| formula | symmetry | functional | result |
|---|---|---|---|
| trigonal Pb2La4I3 | No. 164 | r2SCAN | product of λ and the phonons' mean square energy in r2SCAN 28 meV²; logarithmic mean energy of the phonons that couple in r2SCAN 8.9 meV |
| hexagonal ThNbSi3 | No. 194 | r2SCAN | product of λ and the phonons' mean square energy in r2SCAN 212 meV²; logarithmic mean energy of the phonons that couple 21.6 meV |
| orthorhombic Ho3S4 | No. 65 | r2SCAN | product of λ and the phonons' mean square energy in r2SCAN 125 meV²; logarithmic mean energy of the phonons that couple 17.2 meV |
| monoclinic Sc6Sb5S | No. 12 | r2SCAN | product of λ and the phonons' mean square energy in r2SCAN 79 meV²; logarithmic mean energy of the phonons that couple in r2SCAN 19.6 meV |
| rhombohedral Hf3Al4C6 | No. 166 | r2SCAN | product of λ and the phonons' mean square energy in r2SCAN 668 meV²; logarithmic mean energy of the phonons that couple in r2SCAN 37.6 meV |
| trigonal Tm3N2S | No. 164 | r2SCAN | product of λ and the phonons' mean square energy in r2SCAN 335 meV²; logarithmic mean energy of the phonons that couple 27.0 meV |
| hexagonal ScHf3 | No. 194 | r2SCAN | product of λ and the phonons' mean square energy in r2SCAN 82 meV²; logarithmic mean energy of the phonons that couple 13.1 meV |
| hexagonal PrPtSn | No. 189 | r2SCAN | product of λ and the phonons' mean square energy in r2SCAN 26 meV²; logarithmic mean energy of the phonons that couple in r2SCAN 10.0 meV |
| cubic TaGe | No. 198 | r2SCAN | product of λ and the phonons' mean square energy in r2SCAN 106 meV²; logarithmic mean energy of the phonons that couple 15.4 meV |
| orthorhombic Cu3SeBr2 | No. 44 | r2SCAN | product of λ and the phonons' mean square energy in r2SCAN 38 meV²; logarithmic mean energy of the phonons that couple 8.1 meV |
| In3GeO6 | R-3 | r2SCAN | product of λ and the phonons' mean square energy in r2SCAN 591 meV²; logarithmic mean energy of the phonons that couple 34.8 meV |
| monoclinic NiPd3Si4 | No. 11 | r2SCAN | product of λ and the phonons' mean square energy in r2SCAN 188 meV²; logarithmic mean energy of the phonons that couple 18.0 meV |
| beta-brass (CuZn) | - | r2SCAN | product of λ and the phonons' mean square energy in r2SCAN 78 meV²; logarithmic mean energy of the phonons that couple in r2SCAN 12.6 meV |
| cubic Sm3InN | No. 221 | r2SCAN | product of λ and the phonons' mean square energy in r2SCAN 151 meV²; logarithmic mean energy of the phonons that couple in r2SCAN 16.0 meV; depairing current density without defects 0.00 MA/cm² |